Calculated properties

## low quartz (silicon(IV) oxide), sulfur–tin complex (S_O–Sn_Si), M_tot = 0 μ_B at q = +2, M_tot = 1 μ_B at q = +1, metastable state at q = +1
DFT-HSE06 results
remark: it has rearranged away from the named sites; one charge is never the lowest (negative U); one vibration describes it poorly; such barriers missed their lab check, and real ones can be far lower
nonradiative electron capture barrier in the Marcus approximation, charge state +2 before capture: 2.26 eV
classical thermal barrier for hole capture from the 1D configuration-coordinate model, starting charge state +1: 0.08 eV
Marcus barrier for hole capture in charge state +1: 0.01 eV

## ferroelectric orthorhombic hafnium(IV) oxide, titanium–yttrium complex (Ti_Hf–Y_Hf), charge 0, spin 1/2, about C1 symmetry, nucleus: O with 3 Hf at 2.05 to 2.15 Å, 2.71 Å from the atom with the most spin
DFT-HSE06 results
remark: a lower, rearranged state exists; the electron may be partly the host's own
¹⁷O hyperfine coupling (Axx + Ayy + Azz)/3: -5.67 MHz
¹⁷O dipolar hyperfine coupling T (A∥ = a_iso + 2T): -5.90 MHz
eQV_zz/h at the ¹⁷O nucleus: 1.13 MHz
ηQ: 0.67
N↑ − N↓ in the atom's Voronoi cell: 0.032 electrons
s contribution to the site's PAW-sphere spin magnetisation: 0.001 electrons